Computed values

Calculations on a surface O atom (bonded to 3 Zr, and to Si of the adsorbate; 0.6 Å below the adsorbate-free surface's top heavy atom) beside intact adsorbed Si(nPr)Cl3 on ZrO2(-111) (monoclinic, hydroxylated, bridging OH at 4.5 nm⁻²) (surface concentration Γ = 0.75 nm⁻²) with r2SCAN+rVV10 (remark: partly dissociated, with a bond stretched by over 18%; at best metastable, as a reacted form is lower; a bond of the surface opens) yield a minimum bond distance r_min(O–Zr) of 2.29 angstrom, a longest O–Zr bond of 2.49 angstrom and an O–Si bond length to the adsorbate of 1.74 angstrom.